Simulation summary

We ran DFT-PBE on the (100) surface of CaNiGeH in P4/nmm (3.9 Å film) (remark: doubtful: it includes the strain energy of another functional's geometry) and found that its surface energy is 0.91 J/m2.

When cubic GeC7 in P-43m, cubic is calculated with DFT-r2SCAN, the volume is 7.1 Å³/atom.

We ran r²SCAN+D4 on a (110) slab of B2 KCl (film thickness 13.2 Å) and found that its calculated band gap is 5.12 eV. In the lab, bulk KCl (phase not stated) shows a band gap of 8.5 eV (77 K).

We ran rVV10 on an In(Cd) center in tetragonal CdAs2 in I4_122, tetragonal (substituted fraction x = 1/8) (remark: doubtful: it includes the strain energy of another functional's geometry) and found that its substitution energy is 0.09 eV.

When a (111) slab of antifluorite Na2Te (film thickness 8.2 Å) is calculated with PBE0@PBE, the electron affinity is 1.33 eV.

We ran PBE+D3(BJ) on In6Ga6S6TeSe5 in P31m and found that its volume is 25.7 Å³/atom.

When trigonal LaYO3 in P3m1, trigonal is calculated with DFT-PBE, the lattice constant a is 3.816 Å, the lattice constant c is 6.054 Å, the density is 6.000 g/cm³, the mean distance to the nearest neighbour is 2.334 Å and the shortest distance between two atoms is 2.231 Å.

We ran DFT-r2SCAN on a Si(In) center (next to 1 As and 5 P) in tetragonal In3P2As in I4/mmm, tetragonal (substituted fraction x = 1/15) and found that its lattice constant a is 3.931 Å, its lattice constant c is 16.65 Å, its mean distance from the doped site to its 6 nearest neighbours is 2.556 Å and its change in volume per atom is -0.292 %.

We ran MACE-MPA-0 (machine-learned potential) on an In(i)[0] center in monoclinic In2GaAl2P5 in Cm, monoclinic (30-site supercell, all Δμ = 0 relative to the elemental phases) and found that its defect formation energy is 2.74 eV.

We ran PBE+D3 on a Va(As)[0] center in GaAs (32-atom cell, Ga-rich growth conditions) (remark: doubtful: it includes the strain energy of another functional's geometry) and found that its defect formation energy is 2.58 eV.

When a Va(Zn)[0] center (site 3 of 4) in trigonal MgCdZn4O6 in P3m1, trigonal (36 atoms/cell) is calculated with DFT-PBE (remark: doubtful: the moment doesn't fit the electron count, so bands are partly filled on this k-mesh), the net spin moment of the cell is 1.756 μB and the largest spin moment on one atom is 0.331 μB.

When CoNi3GeSi3 in Pm is calculated with DFT (LDA), the energy of formation is -0.49 eV/atom.

We ran PET-OMat-S (machine-learned potential) on a (110) slab of bcc In (film thickness 13.2 Å) and found that its surface energy is 0.27 J/m2. Measurements on In (I4/mmm) find a mean surface energy of 0.63 J/m² (generally measured just below melting point).

When a (111) film of CaF2 (around 9 angstroms thick, outermost fluorine swapped out for chlorine) is calculated with DFT (LDA), the electron affinity is 3.51 eV.

We ran DFT-PBEsol on a (11-20) slab of rhombohedral HgZn4S5 in R3m, rhombohedral (film thickness 3.8 Å) and found that its calculated smallest direct gap is 2.251 eV.

We ran PBE+D3(BJ) on the (11-20) surface of HgZn3S4 in P3m1 (3.9 Å film) and found that its ionization energy is 6.17 eV.

When an In(Mo) center (next to 6 Se) in trigonal Mo2SSe3 in P3m1, trigonal (doped with 12.5% indium and biaxially strained by -0.75% in the (0001) plane) is calculated with PBE+D3(BJ), the lattice constant a is 3.221 Å, the lattice constant c is 12.80 Å, the mean distance from the doped site to its 6 nearest neighbours is 2.709 Å and the change in volume per atom is 1.664 %.

We ran HSE06@PBE on tetragonal RbSrCl3 in P4/mbm, tetragonal and found that its calculated band gap is 6.23 eV.

When a (100) slab of monoclinic RuNiSi4 in C2/m, monoclinic (film thickness 18.6 Å) is calculated with DFT-PBE, the density of states within about 0.2 eV of the Fermi level is 0.313 states/eV per atom.

We ran non-SCC DFTB+LJ (tight binding) on a sheet of orthorhombic BN in Fmm2, orthorhombic (3 layers thick) and found that its mean electron mass is 0.52 m_e.

We ran PBE+D3(BJ) on a Br(S) center in hexagonal WMoS2Se2 in P-6m2, hexagonal (substituted fraction x = 1/8) and found that its substitution energy is 1.89 eV.

When monoclinic In3Se2S in Cm, monoclinic is calculated with optB88-vdW, the hole mass (harmonic mean over directions) is 0.182 m_e.

When double perovskite Ba2LiReO6 is calculated with DFT-PBE, the energy of formation is -2.36 eV/atom.

When rhombohedral Zn2TiSnO6 in R3, rhombohedral is calculated with PET-MAD-S 1.6 (machine-learned potential), the volume is 10.7 Å³/atom.

When orthorhombic TiSnO4 in Cmmm, orthorhombic is calculated with DFT-PBE, the volume is 11.6 Å³/atom.

We ran PBEsol+D3(BJ) on the (100) surface of GaAl4P5 in I-4 (13.1 Å film) and found that its calculated band gap is 0.84 eV.

We ran PBEsol+D3(BJ) on a Va(Cs)[0] center in tetragonal CsKHCl in P4mm, tetragonal (32-site supercell, all Δμ = 0 relative to the elemental phases) (remark: doubtful: it includes the strain energy of another functional's geometry) and found that its defect formation energy is 3.58 eV.

When a (0001) slab of hexagonal ScCd3 in P6_3/mmc, hexagonal (film thickness 12.0 Å) is calculated with DFT-PBEsol, the work function is 3.96 eV.

We ran DFT (LDA) on a (11-20) slab of CuPt-type InGaP2 (film thickness 7.9 Å) (remark: doubtful: it includes the strain energy of another functional's geometry) and found that its surface energy is 0.84 J/m2.

When orthorhombic HfZrO4 in Pmmn, orthorhombic is calculated with DFT-r2SCAN, the calculated band gap is 4.73 eV.

We ran DFT (LDA) on a sheet of trigonal PbBrI in P3m1, trigonal (1 layer thick) and found that its energy of formation is -1.01 eV/atom.

When a (11-20) slab of rhombohedral SnGeSeTe in R3m, rhombohedral (film thickness 6.3 Å) is calculated with DFT-PBEsol, the electron affinity is 4.22 eV.